Relaxed structures from a DFT study of Mo(N(CH3)2) adsorbed on Si-terminated Mo3Si(110) precovered with 14.8 Si per nm²

They can include metastable forms and reference structures, such as a clean host or a free molecule. Learned potentials proposed many of the starting structures, and made any amorphous part.

A slab (C2H6Mo49NSi44), relaxed in rev-vdW-DF2 with the first 32 atoms held:
102
Lattice="11.9807 0 0 -3.9936 11.2955 0 0 0 25" pbc="T T F"
Si 5.99 0 6
Si 9.984 1.412 6
Si 1.997 2.824 6
Si 5.99 4.236 6
Si -1.997 5.648 6
Si 1.997 7.06 6
Si 5.99 8.472 6
Si -1.997 9.884 6
Mo 0.499 0.706 6.865
Mo 3.494 0.706 6.865
Mo -0.499 3.53 6.865
Mo 8.486 3.53 6.865
Mo 4.493 6.354 6.865
Mo 7.488 6.354 6.865
Mo 0.499 9.178 6.865
Mo 3.494 9.178 6.865
Mo 7.987 0.706 7.729
Mo 5.99 2.118 7.729
Mo 3.994 3.53 7.729
Mo 1.997 4.942 7.729
Mo 0 6.354 7.729
Mo -1.997 7.766 7.729
Mo 7.987 9.178 7.729
Mo 5.99 10.589 7.729
Mo 1.498 2.118 8.594
Mo 10.483 2.118 8.594
Mo 6.489 4.942 8.594
Mo 9.485 4.942 8.594
Mo 2.496 7.766 8.594
Mo 5.491 7.766 8.594
Mo -1.498 10.589 8.594
Mo 1.498 10.589 8.594
Si 0.004 0.011 9.435
Si 3.993 1.403 9.439
Si -0.013 4.237 9.447
Si 3.991 5.657 9.436
Si 3.987 9.872 9.446
Si 7.988 2.822 9.459
Si 7.987 7.056 9.454
Si -0.006 8.479 9.467
Mo 9.431 0.648 10.301
Mo 6.531 0.752 10.319
Mo 5.471 3.481 10.313
Mo 2.519 3.59 10.307
Mo 1.458 6.314 10.303
Mo -1.48 6.41 10.331
Mo -2.524 9.123 10.327
Mo 6.52 9.226 10.296
Mo 2.004 0.699 11.133
Mo 9.965 3.512 11.15
Mo 6.001 6.335 11.111
Mo 2.019 9.156 11.131
Mo 0.024 2.132 11.152
Mo 7.996 4.931 11.161
Mo 4.037 7.772 11.171
Mo 0.024 10.582 11.208
Mo 4.37 2.012 12.104
Mo 0.389 4.833 12.144
Mo 3.61 5.076 12.114
Mo 7.615 10.726 12.099
Mo 8.371 7.643 12.188
Mo -0.401 7.854 12.225
Mo 4.41 10.453 12.194
Mo 7.53 2.167 12.256
Si 9.978 1.266 12.643
Si 6.073 0.041 12.72
Si 2 6.947 12.683
Si 6.093 8.668 12.728
Si -2.049 9.741 12.749
Si 2.069 3.033 12.75
Si 5.901 4.085 12.76
Si -1.934 5.755 12.77
Si 0.982 1.077 13.594
Si -0.968 3.269 13.63
Si 7.332 5.752 13.643
Si 4.896 6.719 13.582
Si 3.275 0.368 13.715
Si 2.896 8.971 13.688
Si 8.723 3.821 13.757
Si 0.576 9.618 13.805
Si 3.979 3.645 14.329
Si 0.432 6.226 14.343
Si 8.051 9.501 14.316
Si 5.536 1.739 14.386
Si 8.616 0.467 14.477
Si 9.238 7.242 14.629
Si 11.106 0.359 14.787
Si 0.966 3.884 14.811
Si 3.02 5.868 14.781
Si 4.899 9.423 14.821
Mo 6.759 7.579 15.086
Si -0.607 8.097 15.235
Si 7.588 2.392 15.329
H 6.213 5.047 16.629
N 6.377 7.126 16.956
C 6.099 5.783 17.437
H 6.522 9.126 17.617
H 5.062 5.72 17.822
C 6.269 8.129 18.003
H 6.788 5.513 18.259
H 5.238 8.159 18.405
H 6.954 7.893 18.838

A slab (C2H6Mo49NSi44), relaxed in rev-vdW-DF2 with the first 32 atoms held:
102
Lattice="11.9807 0 0 -3.9936 11.2955 0 0 0 25" pbc="T T F"
Si 5.99 0 6
Si 9.984 1.412 6
Si 1.997 2.824 6
Si 5.99 4.236 6
Si -1.997 5.648 6
Si 1.997 7.06 6
Si 5.99 8.472 6
Si -1.997 9.884 6
Mo 0.499 0.706 6.865
Mo 3.494 0.706 6.865
Mo -0.499 3.53 6.865
Mo 8.486 3.53 6.865
Mo 4.493 6.354 6.865
Mo 7.488 6.354 6.865
Mo 0.499 9.178 6.865
Mo 3.494 9.178 6.865
Mo 7.987 0.706 7.729
Mo 5.99 2.118 7.729
Mo 3.994 3.53 7.729
Mo 1.997 4.942 7.729
Mo 0 6.354 7.729
Mo -1.997 7.766 7.729
Mo 7.987 9.178 7.729
Mo 5.99 10.589 7.729
Mo 1.498 2.118 8.594
Mo 10.483 2.118 8.594
Mo 6.489 4.942 8.594
Mo 9.485 4.942 8.594
Mo 2.496 7.766 8.594
Mo 5.491 7.766 8.594
Mo -1.498 10.589 8.594
Mo 1.498 10.589 8.594
Si 11.974 0.003 9.431
Si 4.006 1.4 9.442
Si -0.012 4.231 9.444
Si 4.007 5.667 9.44
Si 0.004 8.483 9.436
Si 7.987 2.825 9.473
Si 7.985 7.063 9.468
Si 3.992 9.882 9.45
Mo 9.446 0.666 10.301
Mo 6.514 0.762 10.345
Mo 5.458 3.473 10.313
Mo 2.529 3.585 10.293
Mo 1.458 6.286 10.308
Mo -1.49 6.398 10.309
Mo -2.528 9.126 10.328
Mo 6.547 9.231 10.306
Mo 1.994 0.72 11.057
Mo 0.029 2.125 11.136
Mo 1.987 9.185 11.139
Mo 9.992 3.521 11.178
Mo 8.001 4.938 11.17
Mo 6.016 6.366 11.162
Mo 3.99 7.785 11.164
Mo -0.015 10.598 11.222
Mo 3.599 5.091 12.095
Mo -0.377 7.843 12.089
Mo 4.381 10.499 12.139
Mo 4.369 1.992 12.163
Mo 0.371 4.772 12.165
Mo 7.581 10.735 12.16
Mo 7.576 2.218 12.264
Mo 8.447 7.701 12.314
Si 9.972 1.319 12.666
Si 2.087 2.987 12.716
Si 5.936 4.113 12.718
Si 1.91 6.872 12.714
Si 6.002 8.645 12.671
Si -2.092 9.831 12.722
Si 6.062 0.096 12.782
Si -1.945 5.753 12.764
Si 1.026 0.978 13.563
Si 4.987 6.643 13.622
Si 3.202 8.759 13.629
Si 0.889 9.338 13.698
Si -1.105 3.345 13.774
Si 8.537 3.969 13.845
Si 7.293 6.011 13.811
Si -0.506 11.287 13.757
Si 4.092 3.878 14.302
Si 0.014 6.228 14.348
Si -1.607 8.071 14.335
Si 8.419 0.61 14.376
Si 7.361 9.477 14.471
Si 5.306 1.634 14.592
Si 1.005 3.979 14.734
Si 3.003 6.022 14.744
Si 11.013 0.588 14.816
Si 4.914 9.668 14.928
Mo 2.828 1.909 15.037
Si 7.399 2.459 15.32
Si 8.343 7.541 15.36
H -1.652 10.657 16.63
N 2.411 1.454 16.899
C 2.178 0.115 17.413
H 2.451 3.477 17.515
H 1.135 0.019 17.774
C 2.232 2.478 17.919
H 1.19 2.473 18.293
H -1.141 11.194 18.262
H 2.906 2.293 18.775

A slab (C2H6Mo49NSi44), relaxed in rev-vdW-DF2 with the first 32 atoms held:
102
Lattice="11.9807 0 0 -3.9936 11.2955 0 0 0 25" pbc="T T F"
Si 5.99 0 6
Si 9.984 1.412 6
Si 1.997 2.824 6
Si 5.99 4.236 6
Si -1.997 5.648 6
Si 1.997 7.06 6
Si 5.99 8.472 6
Si -1.997 9.884 6
Mo 0.499 0.706 6.865
Mo 3.494 0.706 6.865
Mo -0.499 3.53 6.865
Mo 8.486 3.53 6.865
Mo 4.493 6.354 6.865
Mo 7.488 6.354 6.865
Mo 0.499 9.178 6.865
Mo 3.494 9.178 6.865
Mo 7.987 0.706 7.729
Mo 5.99 2.118 7.729
Mo 3.994 3.53 7.729
Mo 1.997 4.942 7.729
Mo 0 6.354 7.729
Mo -1.997 7.766 7.729
Mo 7.987 9.178 7.729
Mo 5.99 10.589 7.729
Mo 1.498 2.118 8.594
Mo 10.483 2.118 8.594
Mo 6.489 4.942 8.594
Mo 9.485 4.942 8.594
Mo 2.496 7.766 8.594
Mo 5.491 7.766 8.594
Mo -1.498 10.589 8.594
Mo 1.498 10.589 8.594
Si 0.006 0.012 9.446
Si 0.003 4.227 9.436
Si 4.006 5.647 9.447
Si 0.001 8.481 9.439
Si 3.99 9.873 9.436
Si 3.999 1.405 9.467
Si 7.987 2.828 9.455
Si 7.986 7.062 9.459
Mo 9.454 0.657 10.296
Mo 6.518 0.761 10.327
Mo 5.474 3.474 10.331
Mo 2.536 3.569 10.303
Mo 1.474 6.294 10.307
Mo -1.478 6.402 10.313
Mo -2.537 9.132 10.319
Mo 6.544 9.236 10.302
Mo 1.974 0.728 11.131
Mo 9.973 3.549 11.111
Mo 6.009 6.372 11.15
Mo 1.99 9.186 11.134
Mo -0.043 2.112 11.171
Mo 7.978 4.952 11.161
Mo 3.97 7.752 11.152
Mo -0.024 10.597 11.208
Mo 0.383 4.808 12.113
Mo 3.605 5.05 12.144
Mo -0.377 7.872 12.104
Mo 4.366 10.454 12.099
Mo 4.394 2.03 12.224
Mo 7.603 2.241 12.189
Mo 7.571 10.726 12.195
Mo 8.445 7.717 12.256
Si 5.996 8.618 12.643
Si 6.043 0.143 12.749
Si 9.88 1.217 12.728
Si 1.993 2.937 12.683
Si -2.079 9.843 12.721
Si 5.927 4.128 12.771
Si -1.907 5.799 12.76
Si 1.924 6.85 12.75
Si -0.901 3.165 13.581
Si 8.641 4.133 13.643
Si 4.958 6.616 13.63
Si 3.013 8.806 13.593
Si 1.1 0.912 13.689
Si 0.719 9.515 13.714
Si 3.42 0.265 13.806
Si 7.248 6.064 13.756
Si 7.923 0.383 14.316
Si 3.563 3.657 14.342
Si 0.015 6.238 14.33
Si -1.547 8.141 14.383
Si 7.355 9.419 14.479
Si 6.738 2.643 14.631
Si 11.077 0.463 14.82
Si 0.974 4.016 14.782
Si 3.026 5.997 14.811
Si 4.866 9.526 14.789
Mo 9.217 2.307 15.085
Si 4.602 1.787 15.235
Si 8.382 7.493 15.329
H 9.707 4.849 16.615
N 9.61 2.767 16.951
C 9.861 4.119 17.422
H 9.532 0.768 17.627
H -1.077 4.214 17.783
C 9.765 1.774 18.002
H 9.183 4.372 18.259
H 10.804 1.774 18.385
H 9.089 1.997 18.849

A slab (C2H6Mo49NSi44), relaxed in rev-vdW-DF2 with the first 32 atoms held:
102
Lattice="11.9807 0 0 -3.9936 11.2955 0 0 0 25" pbc="T T F"
Si 5.99 0 6
Si 9.984 1.412 6
Si 1.997 2.824 6
Si 5.99 4.236 6
Si -1.997 5.648 6
Si 1.997 7.06 6
Si 5.99 8.472 6
Si -1.997 9.884 6
Mo 0.499 0.706 6.865
Mo 3.494 0.706 6.865
Mo -0.499 3.53 6.865
Mo 8.486 3.53 6.865
Mo 4.493 6.354 6.865
Mo 7.488 6.354 6.865
Mo 0.499 9.178 6.865
Mo 3.494 9.178 6.865
Mo 7.987 0.706 7.729
Mo 5.99 2.118 7.729
Mo 3.994 3.53 7.729
Mo 1.997 4.942 7.729
Mo 0 6.354 7.729
Mo -1.997 7.766 7.729
Mo 7.987 9.178 7.729
Mo 5.99 10.589 7.729
Mo 1.498 2.118 8.594
Mo 10.483 2.118 8.594
Mo 6.489 4.942 8.594
Mo 9.485 4.942 8.594
Mo 2.496 7.766 8.594
Mo 5.491 7.766 8.594
Mo -1.498 10.589 8.594
Mo 1.498 10.589 8.594
Si 11.974 0.003 9.431
Si 4.006 1.4 9.442
Si -0.012 4.231 9.444
Si 4.007 5.667 9.44
Si 0.004 8.483 9.436
Si 3.991 9.882 9.45
Si 7.987 2.825 9.473
Si 7.985 7.063 9.468
Mo 9.445 0.665 10.301
Mo 6.514 0.762 10.345
Mo 5.458 3.473 10.313
Mo 2.529 3.585 10.293
Mo 1.458 6.286 10.308
Mo -1.49 6.399 10.309
Mo -2.528 9.126 10.328
Mo 6.547 9.231 10.306
Mo 1.995 0.72 11.057
Mo 0.029 2.124 11.136
Mo 1.987 9.185 11.139
Mo 9.992 3.521 11.178
Mo 8.001 4.938 11.17
Mo 6.016 6.366 11.162
Mo 3.99 7.784 11.164
Mo -0.015 10.598 11.222
Mo 3.598 5.09 12.095
Mo -0.377 7.843 12.089
Mo 4.38 10.499 12.139
Mo 4.369 1.992 12.164
Mo 0.37 4.772 12.165
Mo 7.58 10.735 12.16
Mo 7.576 2.218 12.263
Mo 8.447 7.701 12.313
Si 9.972 1.319 12.666
Si 2.087 2.987 12.717
Si 5.935 4.113 12.719
Si 1.91 6.872 12.714
Si 6.001 8.645 12.671
Si -2.093 9.831 12.722
Si 6.062 0.097 12.782
Si -1.946 5.753 12.764
Si 1.024 0.978 13.562
Si 4.987 6.643 13.622
Si 3.201 8.758 13.629
Si 0.889 9.339 13.697
Si -1.107 3.345 13.774
Si 8.535 3.97 13.845
Si 7.293 6.011 13.811
Si -0.508 11.287 13.757
Si 4.091 3.878 14.302
Si 0.014 6.229 14.347
Si -1.608 8.07 14.335
Si 8.417 0.611 14.376
Si 7.359 9.477 14.471
Si 5.303 1.634 14.593
Si 1.004 3.979 14.732
Si 3.003 6.023 14.744
Si 11.011 0.588 14.815
Si 4.913 9.67 14.928
Mo 2.825 1.909 15.037
Si 7.397 2.459 15.32
Si 8.342 7.541 15.36
H -1.655 10.657 16.626
N 2.391 1.455 16.896
C 2.152 0.114 17.404
H 2.413 3.476 17.516
H 1.101 0.014 17.74
C 2.187 2.477 17.913
H 1.137 2.469 18.263
H -1.186 11.197 18.27
H 2.841 2.291 18.785
